Calculated properties

r2SCAN+rVV10 run on Fr5I4Cl (Immm) finished: mean Bader basin volume (Fr) = 47.4 Å³, mean Bader basin volume (I) = 62.9 Å³, mean Bader basin volume (Cl) = 43.1 Å³
r2SCAN+rVV10 run on BaSn3I8 (R-3m) finished: mean Bader basin volume (Ba) = 28.7 Å³, mean Bader basin volume (Sn) = 25.7 Å³, mean Bader basin volume (I) = 51.2 Å³